DFT results

Task: estimate the r2SCAN result for ZnSnBi$_{2}$ [P4/mmm, no. 123].
Answer: formation enthalpy 0.29 eV/atom